CsCl-type LuPd, (001) top surface, current in that plane and perpendicular to [100], single crystal with fully diffuse surfaces by r2SCAN + a Boltzmann size-effect model (remark: not checked against measurements; its bulk resistivity comes from a calculation that missed its lab check) => resistivity at 295 K for a film thickness of 5 nm 12.1 μΩ-cm, resistivity at 295 K for a film thickness of 10 nm 10.1 μΩ-cm, resistivity at 295 K for a film thickness of 20 nm 8.97 μΩ-cm
gamma2′-AuCd, (100) top surface, current in that plane and perpendicular to [010], single crystal with fully diffuse surfaces by r2SCAN + a Boltzmann size-effect model (remark: not checked against measurements; its bulk resistivity comes from a calculation that missed its lab check) => resistivity at 295 K for a film thickness of 5 nm 17.1 μΩ-cm, resistivity at 295 K for a film thickness of 10 nm 12.9 μΩ-cm, resistivity at 295 K for a film thickness of 20 nm 10.5 μΩ-cm